Within r2SCAN ΔSCF on r2SCAN+rVV10 geometries, a surface Pt atom (bonded to 9 Pt, and to C of the adsorbate; 0.2 Å above the adsorbate-free surface's top heavy atom; one of 3 alike) beside intact adsorbed Mo(CO)6 on adsorbate-free Pt(111) (coverage 0.94 per nm²) (remark: its lab check passed, but had no case like this; at best metastable, as a reacted form is lower) is found to have a Pt 4f7/2 core-level binding energy relative to EF (calibrated against one experimental peak) of 71.82 eV, a Pt 4f7/2 relative binding energy (substrate line set to zero) of 0.76 eV, a Pt 4f7/2 core-level shift excluding final-state screening, relative to the same line of the substrate of 0.40 eV and a final-state (screening) contribution to the Pt 4f7/2 binding energy shift from the substrate line of 0.36 eV.
Titanium at the hafnium position complexed with zirconium at the hafnium position in monoclinic hafnium(IV) oxide (charge -1, spin 1/2, about C1 symmetry, nucleus: O with 2 Hf at 2.03 to 2.04 Å and 1 Ti at 2.06 Å, 2.06 Å from the atom with the most spin) was studied in r2SCAN on HSE06 geometries, where its e²qQ/h for ¹⁷O equals 0.48 MHz and its Voronoi spin population of the atom equals -0.004 electrons.
Rh on Al's site in alpha-Al2O3 in R-3c (charge -3, spin 1/2, about C1 symmetry, nucleus: Al with 3 O at 1.78 Å, 2.29 Å from the atom with the most spin) was studied in PBEsol on HSE06 geometries (remark: this charge is never the stable one; the isotropic part lacks core polarization), where its isotropic hyperfine parameter a for ²⁷Al equals -33.8 MHz and its axial part b of the aluminum-27 hyperfine interaction (A∥ = A_iso + 2b) equals -0.36 MHz.
Lanthanum at the zirconium position complexed with an oxygen vacancy in monoclinic zirconium(IV) oxide in P21/c (charge +2, spin 1/2, on the O site with 3 Zr at a mean 2.09 Å, about C1 symmetry, nucleus: Zr with 7 O at 2.07 to 2.22 Å, 4.37 Å from the atom with the most spin) was studied in r2SCAN on HSE06 geometries (remark: the isotropic part lacks core polarization; in a test radical the isotropic part was over 25% off the all-electron value), where its Zr-91 spin-dipolar hyperfine constant A_dip (A∥ = A_iso + 2A_dip) equals -1.12 MHz.
Within PBEsol ΔSCF on r2SCAN+rVV10 geometries, a surface Ga atom (bonded to 3 O, and to N of the adsorbate; 0.2 Å below the adsorbate-free surface's top heavy atom; one of 3 alike) beside intact adsorbed HfCp(NMe2)3 on beta-Ga2O3 (010) (clean surface) (coverage 0.73 per nm²) (remark: its lab check passed, but had no case like this; the surface is metastable, as it has a lower form; partly dissociated, with a bond stretched by over 18%; a bond of the surface opens) is found to have a Ga 2p3/2 relative binding energy (substrate line set to zero) of -0.12 eV.
Within rev-vdW-DF2, an ordered monolayer of the thiol C11H24OS (R-SH → RS* + ½ H2, R = 11-hydroxyundecyl) on bare Ni(111) substrate (3.85 molecules per nm², 1 per cell) (remark: not checked against measurements; uncertain by about 0.2 μB) is found to have a change in spin moment of the ferromagnetic slab upon adsorption of -0.3 μB per molecule.
Sodium at the bismuth position in α-dibismuth triselenide (with the pure elements as reservoirs) was studied in r2SCAN+rVV10 with HSE06 band edges (remark: not checked against measurements), where its formation energy with the Fermi level at midgap equals -0.68 eV and its favored charge state for the Fermi level at the gap center equals -2 e.
an oxygen vacancy (V_O) in the vicinity of the β-Ga2O3(-201)/amorphous SiO2 interface (3.1 Å into the amorphous SiO2 from interface 2, at a site bonded to 2 Si) was studied in DFT-r2SCAN (remark: one site in one model; a metastable level in HSE06; not converged with the cell's size; the same calculation in HSE06 missed its lab check), where its E(+1/0) − EV(β-Ga2O3) equals 1.03 eV.
Within CCSD(T)//ωB97X-D3(BJ), the gas-phase dissociation InBr3(NCMe) → InBr2(NCMe) + Br (NCMe: acetonitrile) (remark: not checked against measurements) is found to have a BDE at 0 K of 3.44 eV.
The reaction H(g) + CH3* → CH4(g) (abstraction by a radical) at a surface C atom on otherwise H-covered diamond(110) (a neighbouring C bears H, 1.07 nm² cell) was studied in HSE06-D3(BJ)//r2SCAN+rVV10 (remark: not checked against measurements), where its binding energy before reaction (negative if bound) equals 0.00 eV, its energy of the separated products relative to the separated reactants equals -1.78 eV, its ΔE_rxn from the separated reactants to the adsorbed products, prior to desorption equals -1.94 eV and its energy of desorption of the gaseous product equals 0.16 eV.
An O atom (bonded to 4 Zn; 3.67 Å from the defect) at an O vacancy (charge 0; the missing O was bonded to 4 Zn; nearest metals Zn at 1.4 Å, Zn at 1.4 Å, Zn at 1.7 Å, Zn at 3.1 Å and Zn at 3.4 Å) in amorphous GaZnO_x (Ga/Zn = 1/2) was studied in LAK on r2SCAN geometries (remark: such values missed their lab check; a learned potential made the glass), where its NQCC C_Q for ¹⁷O equals 2.27 MHz.
the SiF3-NHSi(NH2)3 + H3O⁺ acid hydrolysis reaction in water (Si–N cleavage, silicon nitride cluster model) (3 further explicit waters, etchant at 1 mol/L, associative path) was studied in r2SCAN-D4/SMD//B3LYP-D4 (remark: this method missed its lab check; the change with temperature is unreliable; ωB97M-V's Si-N barriers are far below those from measured etch rates), where its log10 of the Eyring rate constant per bond (s⁻¹) at 80 °C and 1 M etchant equals 9.5 and its log10 of the Eyring rate constant per bond (s⁻¹) at 160 °C and 1 M etchant equals 10.0.
Within DFT-PBEsol, a random distribution of Nb on the Mo sublattice of molybdenum in Im-3m (25.0 per 100 lattice sites) is found to have a d_min(Nb–Nb) of 2.72 angstrom, a smallest separation between any niobium atom and its nearest molybdenum neighbour of 2.67 angstrom and a d_min(Mo–Mo) of 2.65 angstrom.
Within TASK on r2SCAN geometries, Zn2SnO4 (P4122) with Zr at 3.1×10²¹ cm⁻³ on 25% of Sn sites (periodic array of neutral dopants, at the undoped r2SCAN lattice, no spin-orbit coupling) (remark: not checked against measurements) is found to have a valence-band shift ΔEv relative to the undoped crystal, aligned at the host cores of -0.026 eV, a spectral weight retained by the valence band edge of 98 %, a Zr character of the VBM of 0.2 %, a change in CBM energy due to doping, with the host atom cores as reference of 0.333 eV, an unfolded spectral weight of the conduction band minimum of 88 % and an atom-projected weight of Zr at the conduction band edge EC of 1.2 %.
Within DFT-PBEsol, titanium monoaluminide in P4/mmm (L10 structure, in uniaxial strain normal to (001), lateral lattice held) is found to have a true tensile stress σ at ε = 1.2% of 2.09 GPa and a true tensile stress σ at ε = 3% of 5.05 GPa.
Within RPBE, Nb transport along the (10-12)/[1-210] symmetric tilt grain boundary in hexagonal close-packed Ru (remark: the same calculation in r2SCAN missed its lab check) is found to have an E_segr vs the solute in its ground-state site in bulk Ru (<0 = bound) of -0.53 eV.
Within rev-vdW-DF2, the elementary step AlHCl2* → AlHCl* + Cl* on D0₂₃-type ZrAl3(110) with Al termination (remark: this method puts whole depositions too far uphill) is found to have a reaction energy at infinite separation of the adsorbed species of 0.13 eV.
Within r2SCAN+rVV10 on r2SCAN geometries, cleavage along the (111) plane of indium monoarsenide in F-43m (cut between atomic planes 2.65 Å apart, with In outermost on one side and As on the other) (remark: not checked against measurements) is found to have a critical stress σc for rigid cleavage, estimated at the r²SCAN peak-stress opening of 13.7 GPa.
substitutional Sb on the Ti site 4.5 Å below the Si-terminated C49-TiSi2(021) surface (axes a < c < b) was studied in rev-vdW-DF2 (remark: this method missed its lab check on pure metals; the real surface would probably be partly covered by its own adatoms; metastable, as a structure with a displaced host atom lies over 1 eV lower), where its formation energy of substitutional Sb at the Ti site relative to SbH3(g) − 3/2 H2(g) and Ti(s) equals 4.07 eV.
A Mo atom (bonded to 5 S at 2.35 to 2.39 Å; 4.1 Å from the defect's centre; 3.0 Å into the monolayer MoS2 from the other interface) at an S vacancy with added 2 F (charge -1; spin moment 1 μB; 0.7 Å into the monolayer MoS2 from the interface) in a stack of a-SiO2/1L-MoS2 heterostructure was studied in PBEsol ΔSCF on HSE06+D3(BJ) geometries (remark: atoms' shifts narrowly missed their lab check; one small model of the interface; includes a wider rearrangement of the stack; atoms move off their sites), where its initial-state part of the Mo 3d shift (relative to the mean line inside the monolayer MoS2 without the defect) equals -0.71 eV and its final-state (screening) part of the Mo 3d shift (relative to the mean line inside the monolayer MoS2 without the defect) equals 0.01 eV.
Within DFT-HSE06, As on Si's site next to Te on Si's site in diamond cubic Si in Fd-3m (net spin 1 μB at charge +2 and 0 μB at charge +1) (remark: it has rearranged away from the named sites; the pair isn't bound at some charges) is found to have a mass-weighted displacement ΔQ between charge states +2 and +1 of 6.17 amu^½ Å and a max. atomic displacement, +2/+1 of 0.65 angstrom.
Within r2SCAN + T-matrix and Boltzmann transport, an iron interstitial in zinc monoxide (charge +2, 4 unpaired electrons, no free-carrier scattering, 1e20 defects/cm³, averaged over directions) (remark: this method missed its lab check on dopants that give free carriers; the defect's scattering is probably a little low; leaves out scattering by the defect's spin or reorientation) is found to have a thermal conductivity (lattice part, 200 K) of 37.1 W m⁻¹ K⁻¹, a thermal conductivity (lattice part, 400 K) of 20.7 W m⁻¹ K⁻¹ and a thermal conductivity (lattice part, 600 K) of 14.3 W m⁻¹ K⁻¹.
Within ωB97X-D3(BJ), the gas-phase silylation Sc(Me-amd)Cp2 + Si2H6 → Sc(SiH3)Cp2 + SiH3N(C(CH3)(NCH3))(CH3) (Me-amd: N,N'-dimethylacetamidinate) is found to have a r_Sc–Si (new bond in product 1) of 2.69 angstrom, a Mayer bond index for the Sc-Si bond formed in the first product of 0.87, a q_Hirshfeld(Sc) in product 1 of 0.39 e, a d(Si–N) of the new bond in the second product of 1.76 angstrom, a Mayer bond order (MBO) of the newly formed Si–N bond in the second product of 1.14 and a Hirshfeld atomic charge of Si in the second reaction product of 0.32 e.
diffusion of the pair of substitutional As and a vacancy on Si sites along the (112)[1-10] symmetric tilt grain boundary in C11b WSi2 was studied in RPBE (remark: not checked against measurements), where its segregation energy relative to the same defect in bulk WSi2 (negative = favourable) equals -1.70 eV.